DFT results

HSE06 run on Na2CdBr3Cl [Amm2] (remark: doubtful: it includes the strain energy of another functional's geometry) finished: formation energy referenced to the Cmmm phases of Na2CdBr4 and Na2CdCl4 = 5.399 meV atom⁻¹